## arsenic vacancy near the interface between HfO2 and In-terminated InAs(001), 1.9 Å from interface 1 toward the InAs bulk, top cation-terminated (001) InAs/HfO2 boundary, bonds to 4 In
HSE06 results
remark: one site in one model; one charge is only metastable; includes a wider rearrangement of the stack; not converged with the cell's size; this method missed its lab check; includes rebonding
vertical level above valence band of InAs (charge -2 to -3): 1.34 eV
relaxation energy after the vertical transition (charge -2 to -3): 0.41 eV
vertical level above valence band of InAs (charge -3 to -2): 0.56 eV
relaxation energy after the vertical transition (charge -3 to -2): 0.37 eV
mass-weighted displacement ΔQ between the charge states (-2/-3): 6.4 amu^½ Å